Simulation summary

RPBE on rescaled rev-vdW-DF2 geometries predicts that a single Al_Mo defect on a site 4.0 Å under the stepped (321) surface of Mo (remark: the same calculation in rev-vdW-DF2 missed its lab check on pure metals) has a substitution energy (Al taken from solid Al, Mo returned to solid Mo) of -0.50 eV.
rev-vdW-DF2 predicts that Zn in place of one Si atom 1.4 Å below the Si-terminated MnP-type RhSi(011) surface (axes b < a < c) (remark: this method missed its lab check on pure metals) has a substitution energy (Zn taken from solid Zn, Si returned to solid Si) of 1.55 eV and a segregation energy (from the like site 4.2 Å deep, negative if this site is favored) of 0.05 eV.
PBEsol on r²SCAN geometries gives Rh on Ni's site in amorphous Ni50Zr50 (mean over sites) (remark: not checked against measurements; a learned potential made the glass; only 2 sites gave a value) a substitution energy (against bulk Rh and bulk Ni) of -0.62 eV.
rev-vdW-DF2 predicts that Ge substituting for one Nb atom at a depth of 4.1 Å in Si-terminated NbSi2(10-12) (remark: this method missed its lab check on pure metals) has a substitution energy (Ge taken from solid Ge, Nb returned to solid Nb) of 4.28 eV.
r²SCAN+rVV10 on rescaled rev-vdW-DF2 geometries predicts that one boron atom incorporated on the cobalt sublattice of CoSi2 at 1.9 Å below the Co/Si-terminated (110) face (remark: the same calculation in rev-vdW-DF2 missed its lab check on pure metals) has a substitution energy (B taken from gaseous BH3 minus 3/2 H2, Co returned to ferromagnetic solid Co) of 0.19 eV and a segregation energy (from the like site 3.8 Å deep, negative if this site is favored) of -0.30 eV.
r²SCAN+rVV10 on rescaled rev-vdW-DF2 geometries predicts that Ag-substituted tetragonal WSi2(112) (Si-terminated, one Si → Ag, site depth 2.5 Å) (remark: the same calculation in rev-vdW-DF2 missed its lab check on pure metals) has a substitution energy (Ag taken from solid Ag, Si returned to solid Si) of 3.02 eV and a segregation energy (from the like site 4.4 Å deep, negative if this site is favored) of -0.14 eV.
RPBE on rescaled rev-vdW-DF2 geometries gives Si-terminated Mo3Si(110) with one Si atom in the surface plane replaced by Pt (remark: the same calculation in rev-vdW-DF2 missed its lab check on pure metals) a substitution energy (Pt taken from solid Pt, Si returned to solid Si) of 1.02 eV and a segregation energy (from the like site 3.2 Å deep, negative if this site is favored) of 0.27 eV.
BEEF-vdW on rescaled rev-vdW-DF2 geometries gives W in place of one Ru atom in the top plane of the Ru(10-10) surface (remark: the same calculation in rev-vdW-DF2 missed its lab check on pure metals) a substitution energy (W taken from solid W, Ru returned to solid Ru) of 0.01 eV and a segregation energy (from the like site 4.6 Å deep, negative if this site is favored) of 0.26 eV.
r²SCAN gives Ir on Ta's site in amorphous Ta4N5 (mean over sites) (remark: not checked against measurements; a learned potential made the glass) a substitution energy (against bulk Ir and bulk Ta) of 2.30 eV.
RPBE on rescaled rev-vdW-DF2 geometries gives Mg substituting for one Ta atom at a depth of 0.8 Å in Si-terminated TaSi2(10-12) (remark: the same calculation in rev-vdW-DF2 missed its lab check on pure metals) a substitution energy (Mg taken from solid Mg, Ta returned to solid Ta) of 1.03 eV and a segregation energy (from the like site 4.2 Å deep, negative if this site is favored) of -1.77 eV.
RPBE on r²SCAN geometries gives Ru substituting for W in amorphous W2C (averaged over the different sites) (remark: not checked against measurements; a learned potential made the glass) a substitution energy (against bulk Ru and bulk W) of 0.08 eV.
r²SCAN+rVV10 on rescaled rev-vdW-DF2 geometries predicts that substitutional Ge at a site 2.4 Å below the Al(111) surface (remark: the same calculation in rev-vdW-DF2 missed its lab check on pure metals) has a substitution energy (Ge taken from solid Ge, Al returned to solid Al) of 0.52 eV and a segregation energy (from the like site 4.7 Å deep, negative if this site is favored) of -0.04 eV.
rev-vdW-DF2 gives substitutional I at a site 3.8 Å below the Ir(100) surface (remark: this method missed its lab check on pure metals; the real surface reconstructs, unlike this one) a substitution energy (I taken from gaseous HI minus ½ H2, Ir returned to solid Ir) of 4.36 eV.
BEEF-vdW on rescaled rev-vdW-DF2 geometries predicts that Si in place of one Co atom 4.1 Å below the Al/Co-terminated CoAl(110) surface (remark: the same calculation in rev-vdW-DF2 missed its lab check on pure metals) has a substitution energy (Si taken from solid Si, Co returned to ferromagnetic solid Co) of 2.15 eV.
r²SCAN predicts that Re substituting for W in amorphous WN (averaged over the different sites) (remark: not checked against measurements; a learned potential made the glass) has a substitution energy (against bulk Re and bulk W) of 0.80 eV.
rev-vdW-DF2 gives Mg_Ni in the outermost plane of δ-Ni2Si(100) (Ni termination) (lattice constants ordered b < a < c) (remark: this method missed its lab check on pure metals; the clean slab may be magnetic; run without spin, though it may be magnetic) a substitution energy (Mg taken from solid Mg, Ni returned to ferromagnetic solid Ni) of -0.50 eV.